Calculated properties

With PBEsol on r²SCAN+rVV10 geometries, we obtain for a free-standing (100) film of 8 cation layers cut from anatase (I41/amd) TiO2 (in-plane lattice relaxed, with areas as cut, bare) (remark: not checked against measurements; these methods wrongly put other TiO2 phases below rutile) a total energy minus that of the bulk rutile (P42/mnm) phase of 127.1 meV per cation and an E$_{rel}$ of the parent bulk (ref. bulk rutile, P42/mnm) of -63.4 meV per cation.